formula  symmetry  case  functional  result  expt.
Zr2N2O  Cmc21, No. 36  on the lattice of Ti2N2O  GW (G0W0@HSE06)  computed band gap 1.92 eV  -
Ba2IrO6  Fm-3m, No. 225  +1.5% biaxial strain in the (110) plane  DFT (r2SCAN)  density of states within about 0.2 eV of the Fermi level 0.654 states/eV per atom; energy relative to the unstrained cell 2.100 meV/atom; mean in-plane stress, positive in tension 1.454 GPa  -
Ir4MgZnAl2  I4/mmm  -  SCAN  density of states within about 0.2 eV of the Fermi level 0.289 states/eV per atom  -
AgNi2VS4  P-42m, No. 111  -1% biaxial strain in the (001) plane  DFT (PBEsol)  volume 19.4 Å³ per atom  -
Ba2YInAg2S2Se4  C2/m, No. 12  -0.75% uniaxial strain along [100]  MACE-MPA-0 (machine-learned potential)  volume 26.3 Å³ per atom  -
Mo2In2C  P63/mmc, No. 194  +2% biaxial strain in the (0001) plane, other dimensions held  DFT-LDA  density of states within about 0.2 eV of the Fermi level 0.606 states/eV per atom  -
AuCl3  P21/c, No. 14  at 1.5 GPa  GW (G0W0@PBEsol)  computed band gap 2.58 eV  -
ordered Hf0.5Zr0.5O2  Pc, No. 7  -  DFT (PBEsol)  hole mass (harmonic mean over directions) 1.811 m_e  -
LiLuNiSn  F-43m, No. 216  -  HISS  computed smallest direct gap 1.083 eV; hole mass (harmonic mean over directions) 0.196 m_e  -
cubic CaSiO3 perovskite  Pm-3m, No. 221  -3% uniaxial strain along [001]  hybrid DFT (HSE06)  density 4.287 g/cm³; mean distance to the nearest neighbour 1.913 Å; shortest distance from Si to its first shell of neighbours 1.731 Å; longest distance from Si to its first shell of neighbours 1.802 Å; mean transverse strain 0.972 %  unstrained CaSiO3 (perovskite, Pm-3m): density 4.25 g/cm³
BaIrPb  P4/nmm, No. 129  at 8 GPa  PET-OMat-S (machine-learned potential)  volume 25.9 Å³ per atom  -
WP  I41/amd, No. 141  -  DFT (PBEsol)  density of states within about 0.2 eV of the Fermi level 0.551 states/eV per atom  -
NiRhF6  P312  -  hybrid DFT (HSE06)  largest spin moment on one atom 1.794 μB  -
4H-SiC  P63mc, No. 186  started as P63mc  DFT (PBEsol)  computed smallest direct gap 3.244 eV  SiC (3C, F-43m): smallest direct gap 6.0 eV (298 K)
WNb  Cmme  -  SCAN  density of states within about 0.2 eV of the Fermi level 0.645 states/eV per atom; mean Fermi velocity 6.238 10⁵ m/s  -
AgTeS2  Pmn21, No. 31  at 2 GPa  r2SCAN+D3(BJ)-ATM  volume 22.8 Å³ per atom  -
BaCa2Ag2Ga2  R-3m, No. 166  on the lattice of BaCa2Zn2Ga2  vdW-DF  density of states within about 0.2 eV of the Fermi level 0.928 states/eV per atom  -
VRu3  P63/mmc  +3.6% shear strain between [0001] and [11-20]  hybrid DFT (HSE06)  computed band gap 0.00 eV  -
BaLuTe2Br  P4/mmm  -  WC  lowest optical phonon at the zone centre (negative if imaginary) -33.35 cm⁻¹  -
gamma-CuTi-type TiAg  -  +0.8% uniaxial strain along [110]  hybrid DFT (HSE06)  density of states within about 0.2 eV of the Fermi level 0.280 states/eV per atom; energy relative to the unstrained cell 0.236 meV/atom; uniaxial stress, positive in tension 0.636 GPa  -
CsRb2CdF5  Immm  -  PET-OMat-S+D3(BJ) (machine-learned potential)  volume 21.5 Å³ per atom  -
Sr2TaZrO6  R-3  -  DFT (PBEsol)  formation energy -3.16 eV per atom  -
Co2Ni12CuAg  Cmmm, No. 65  -  SevenNet-0 (machine-learned potential)  shear modulus (Hill average) 63.09 GPa; Young's modulus (Hill average) 170.7 GPa; Poisson's ratio (Hill average) 0.353; longitudinal speed of sound in a polycrystal 5.516 km/s; transverse speed of sound in a polycrystal 2.628 km/s; elastic Debye temperature 392.3 K  -
MgHg2S3  Cm, No. 8  Cm order  DFT-LDA  volume 23.9 Å³ per atom  -